LAK on r2SCAN geometries run on non-crystalline In-Ga oxide of metal composition In:Ga = 2:1, O atom (bonded to 3 In; 2.92 Å from the defect) at an O vacancy holding one H (charge +1; as H on metal; the missing O was bonded to 2 In and 1 Ga; nearest metals Ga at 2.0 Å, In at 2.1 Å, In at 2.2 Å, In at 3.4 Å and In at 3.6 Å) (remark: such values missed their lab check; a learned potential made the glass; includes a lasting rearrangement of the glass) finished: ¹⁷O NMR quadrupolar coupling parameter C_Q = 5.23 MHz
LAK on r2SCAN geometries run on non-crystalline In–Ga–Zn oxide with [In]:[Ga]:[Zn] = 5:1:6, O atom (bonded to 1 In and 3 Zn; 3.77 Å from the defect) at an O vacancy with one H 2.6 Å away (charge -1; as H on metal; the missing O was bonded to 2 In and 2 Zn; the metals nearest to the vacant site are In at 1.6 Å, In at 1.9 Å, Zn at 2.6 Å, Zn at 2.7 Å and Zn at 2.9 Å) (remark: such values missed their lab check; a learned potential made the glass; it may ionize in a larger cell; metals trap two of the electrons, and in HSE06 such forms are almost never as stable as charge +1) finished: ¹⁷O NMR quadrupolar coupling parameter C_Q = -3.21 MHz
HSE06 on r2SCAN geometries run on non-crystalline In–Ga–Zn oxide with [In]:[Ga]:[Zn] = 3:1:2, O atom (bonded to 4 In and 1 Zn; to 3 In and 1 Zn without the defect; 3.17 Å from the defect) at an O vacancy (charge +2; the missing O was bonded to 4 In; nearest metals In at 2.3 Å, In at 2.4 Å, In at 2.5 Å, In at 2.6 Å and Ga at 3.5 Å) (remark: such values missed their lab check; a learned potential made the glass) finished: ¹⁷O NMR quadrupolar coupling parameter C_Q = -1.97 MHz
LAK on r2SCAN geometries run on non-crystalline Ga-Zn oxide of metal composition Ga:Zn = 2:1, O atom (bonded to 2 Ga and 1 Zn; 2.71 Å from the defect) at interstitial H (charge -1; as H on metal; nearest metals Ga at 1.5 Å, Ga at 2.6 Å, Ga at 2.8 Å, Ga at 3.1 Å and Zn at 3.1 Å) (remark: such values missed their lab check; a learned potential made the glass; usually not the lowest form at this charge; includes a lasting rearrangement of the glass) finished: ¹⁷O NMR quadrupolar coupling parameter C_Q = 5.71 MHz
HSE06 on r2SCAN geometries run on non-crystalline In-Zn oxide of metal composition In:Zn = 5:1, O atom (bonded to 3 In; to 4 In without the defect; 3.67 Å from the defect) at interstitial H (charge -1; as a hydroxyl; nearest metals In at 2.5 Å, In at 2.5 Å, In at 2.6 Å, In at 2.9 Å and In at 2.9 Å) (remark: such values missed their lab check; a learned potential made the glass; the structure isn't a minimum in HSE06; it may ionize in a larger cell; metals trap two of the electrons, and in HSE06 such forms are almost never as stable as charge +1; includes a lasting rearrangement of the glass) finished: ¹⁷O NMR quadrupolar coupling parameter C_Q = 3.69 MHz
LAK on r2SCAN geometries run on non-crystalline In–Ga–Zn oxide with [In]:[Ga]:[Zn] = 3:2:1, O atom (bonded to 2 Ga and 1 Zn at 1.82 to 1.99 Å), defect-free, quenched sample 8 (remark: such values missed their lab check; a learned potential made the glass) finished: ¹⁷O NMR quadrupolar coupling parameter C_Q = 4.93 MHz
r²SCAN run on non-crystalline In-Ga oxide of metal composition In:Ga = 3:1, O atom (bonded to 1 In and 2 Ga; 2.67 Å from the defect) at an O vacancy holding one H (charge +1; as H on metal; the missing O was bonded to 3 In and 1 Ga; nearest metals In at 2.0 Å, In at 2.1 Å, Ga at 2.1 Å, In at 2.7 Å and Ga at 3.7 Å) (remark: such values missed their lab check; a learned potential made the glass) finished: ¹⁷O NMR quadrupolar coupling parameter C_Q = 5.27 MHz, asymmetry parameter of the nuclear quadrupole interaction = 0.61
HSE06 on r2SCAN geometries run on non-crystalline In–Ga–Zn oxide with [In]:[Ga]:[Zn] = 2:3:1, O atom (bonded to 2 In and 1 Ga; 3.11 Å from the defect) at interstitial H (charge -1; as a hydroxyl; nearest metals Ga at 2.3 Å, Zn at 2.5 Å, Zn at 2.8 Å, Ga at 2.9 Å and In at 2.9 Å) (remark: such values missed their lab check; a learned potential made the glass; it may ionize in a larger cell; metals trap two of the electrons, and in HSE06 such forms are almost never as stable as charge +1) finished: ¹⁷O NMR quadrupolar coupling parameter C_Q = 5.87 MHz
LAK on r2SCAN geometries run on non-crystalline In–Ga–Zn oxide with [In]:[Ga]:[Zn] = 1:3:6, O atom (bonded to 3 Ga; 3.33 Å from the defect) at interstitial H (charge -1; as a hydroxyl; nearest metals Ga at 2.5 Å, Zn at 2.5 Å, In at 3.0 Å, In at 3.0 Å and Ga at 3.0 Å) (remark: such values missed their lab check; a learned potential made the glass; it may ionize in a larger cell; metals trap two of the electrons, and in HSE06 such forms are almost never as stable as charge +1) finished: ¹⁷O NMR quadrupolar coupling parameter C_Q = 5.41 MHz
LAK on r2SCAN geometries run on amorphous In-Zn oxide (In:Zn = 1:1), O atom (bonded to 3 In and 2 Zn; to 3 In and 1 Zn without the defect; 3.66 Å from the defect) at interstitial H (charge +1; as a hydroxyl; nearest metals Zn at 2.5 Å, Zn at 2.5 Å, Zn at 2.5 Å, In at 2.7 Å and In at 2.8 Å) (remark: such values missed their lab check; a learned potential made the glass; includes a lasting rearrangement of the glass) finished: ¹⁷O NMR quadrupolar coupling parameter C_Q = 2.42 MHz
HSE06 on r2SCAN geometries run on amorphous In-Zn oxide (In:Zn = 1:3), O atom (bonded to 3 In and 1 Zn; 3.88 Å from the defect) at an O vacancy (charge +2; the missing O was bonded to 1 In and 3 Zn; nearest metals Zn at 2.2 Å, Zn at 2.2 Å, In at 2.6 Å, Zn at 2.6 Å and Zn at 3.5 Å) (remark: such values missed their lab check; a learned potential made the glass) finished: ¹⁷O NMR quadrupolar coupling parameter C_Q = 1.78 MHz
r²SCAN run on non-crystalline In-Ga oxide of metal composition In:Ga = 1:5, O atom (bonded to 1 In and 2 Ga; to 3 Ga without the defect; 3.52 Å from the defect) at an O vacancy holding two H (charge +2; as one H on metal and a hydroxyl; the missing O was bonded to 3 Ga; nearest metals Ga at 1.8 Å, Ga at 2.1 Å, Ga at 2.1 Å, Ga at 3.1 Å and Ga at 3.6 Å) (remark: such values missed their lab check; a learned potential made the glass) finished: ¹⁷O NMR quadrupolar coupling parameter C_Q = -4.46 MHz, asymmetry parameter of the nuclear quadrupole interaction = 0.86
r²SCAN run on amorphous Ga-Zn oxide (Ga:Zn = 1:5), O atom (neighbours Ga at 1.97 Å (which has 4 O), Zn at 1.98 Å (3 O), Zn at 1.99 Å (4 O), Zn at 2.09 Å (3 O); 2.62 Å from the defect) at an O vacancy holding one H (charge +1; as H on metal; the missing O was bonded to 1 Ga and 3 Zn; nearest metals Ga at 1.8 Å, Zn at 2.0 Å, Zn at 2.5 Å, Zn at 2.7 Å and Ga at 3.2 Å) (remark: such values missed their lab check; a learned potential made the glass) finished: ¹⁷O NMR quadrupolar coupling parameter C_Q = 3.36 MHz, asymmetry parameter of the nuclear quadrupole interaction = 0.50
r2SCAN with semicore states run on non-crystalline In-Ga oxide of metal composition In:Ga = 1:2, O atom (bonded to 3 In at 2.05 to 2.15 Å), defect-free, quenched sample 8 (remark: such values missed their lab check; a learned potential made the glass) finished: ¹⁷O NMR quadrupolar coupling parameter C_Q = 5.93 MHz
HSE06 on r2SCAN geometries run on amorphous form of In2O3, O atom (bonded to 4 In; 3.69 Å from the defect) at interstitial H (charge -1; as H on metal; nearest metals In at 1.8 Å, In at 2.0 Å, In at 2.9 Å, In at 3.1 Å and In at 3.1 Å) (remark: such values missed their lab check; a learned potential made the glass; usually not the lowest form at this charge; includes a lasting rearrangement of the glass) finished: ¹⁷O NMR quadrupolar coupling parameter C_Q = 1.56 MHz
HSE06 on r2SCAN geometries run on amorphous form of Ga2O3, O atom (bonded to 3 Ga; to 4 Ga without the defect; 2.19 Å from the defect) at an O vacancy (charge +2; the missing O was bonded to 3 Ga; nearest metals Ga at 2.1 Å, Ga at 2.1 Å, Ga at 2.2 Å, Ga at 3.1 Å and Ga at 3.1 Å) (remark: such values missed their lab check; a learned potential made the glass) finished: ¹⁷O NMR quadrupolar coupling parameter C_Q = 4.22 MHz
r²SCAN run on non-crystalline In-Ga oxide of metal composition In:Ga = 1:1, O atom (bonded to 4 In; to 5 In without the defect; 3.68 Å from the defect) at an O vacancy holding one H (charge -1; as H on metal; the missing O was bonded to 3 In and 1 Ga; nearest metals Ga at 1.9 Å, In at 2.4 Å, In at 2.6 Å, In at 2.7 Å and In at 3.1 Å) (remark: such values missed their lab check; a learned potential made the glass; it may ionize in a larger cell; metals trap two of the electrons, and in HSE06 such forms are almost never as stable as charge +1; includes a lasting rearrangement of the glass) finished: ¹⁷O NMR quadrupolar coupling parameter C_Q = 1.72 MHz, asymmetry parameter of the nuclear quadrupole interaction = 0.65
r²SCAN run on non-crystalline Ga-Zn oxide of metal composition Ga:Zn = 1:1, O atom (of a hydroxyl; neighbours Ga at 1.98 Å (which has 5 O), Zn at 2.08 Å (5 O), Zn at 2.25 Å (5 O); H at 0.983 Å; 0.98 Å from the defect) at interstitial H (charge +1; as a hydroxyl; nearest metals Zn at 2.5 Å, Ga at 2.5 Å, Zn at 2.5 Å, Zn at 2.6 Å and Ga at 2.8 Å) (remark: such values missed their lab check; a learned potential made the glass; includes a lasting rearrangement of the glass) finished: ¹⁷O NMR quadrupolar coupling parameter C_Q = -5.11 MHz, asymmetry parameter of the nuclear quadrupole interaction = 0.66
LAK on r2SCAN geometries run on amorphous In-Ga-Zn oxide (In:Ga:Zn = 2:1:1), O atom (bonded to 3 In and 1 Ga at 1.84 to 2.36 Å), defect-free, quenched sample 8 (remark: such values missed their lab check; a learned potential made the glass) finished: ¹⁷O NMR quadrupolar coupling parameter C_Q = -1.98 MHz
HSE06 on r2SCAN geometries run on non-crystalline In-Zn oxide of metal composition In:Zn = 1:5, O atom (bonded to 1 In and 3 Zn; 3.81 Å from the defect) at interstitial H (charge -1; as H on metal; nearest metals Zn at 1.6 Å, Zn at 1.6 Å, Zn at 2.6 Å, Zn at 2.7 Å and Zn at 2.9 Å) (remark: such values missed their lab check; a learned potential made the glass; the structure isn't a minimum in HSE06; usually not the lowest form at this charge; includes a lasting rearrangement of the glass) finished: ¹⁷O NMR quadrupolar coupling parameter C_Q = -1.72 MHz
r2SCAN with semicore states run on non-crystalline In–Ga–Zn oxide with [In]:[Ga]:[Zn] = 3:1:1, O atom (bonded to 2 In and 2 Zn at 1.94 to 2.12 Å), defect-free, quenched sample 8 (remark: such values missed their lab check; a learned potential made the glass) finished: ¹⁷O NMR quadrupolar coupling parameter C_Q = -2.06 MHz
LAK on r2SCAN geometries run on non-crystalline Ga-Zn oxide of metal composition Ga:Zn = 5:1, O atom (bonded to 3 Ga; 3.89 Å from the defect) at an O vacancy (charge +2; the missing O was bonded to 3 Ga; nearest metals Ga at 2.0 Å, Ga at 2.2 Å, Ga at 2.2 Å, Ga at 3.1 Å and Ga at 3.6 Å) (remark: such values missed their lab check; a learned potential made the glass) finished: ¹⁷O NMR quadrupolar coupling parameter C_Q = 4.46 MHz
r2SCAN with semicore states run on non-crystalline In–Ga–Zn oxide with [In]:[Ga]:[Zn] = 1:1:4, O atom (bonded to 1 Ga and 2 Zn at 1.85 to 1.99 Å), defect-free, quenched sample 6 (remark: such values missed their lab check; a learned potential made the glass; the sign means little, as η is near 1) finished: ¹⁷O NMR quadrupolar coupling parameter C_Q = 3.44 MHz
LAK on r2SCAN geometries run on amorphous In-Ga-Zn oxide (In:Ga:Zn = 1:1:2), O atom (bonded to 2 Ga and 1 Zn; 3.06 Å from the defect) at an O vacancy (charge 0; the missing O was bonded to 2 In and 1 Ga; nearest metals Ga at 1.5 Å, In at 1.7 Å, In at 2.2 Å, Ga at 3.3 Å and Ga at 3.5 Å) (remark: such values missed their lab check; a learned potential made the glass) finished: ¹⁷O NMR quadrupolar coupling parameter C_Q = 4.88 MHz